DFT results

crystal	space group	functional	formation enthalpy [eV per atom]
TiNi3Pt	Cm, No. 8	r²SCAN	-0.41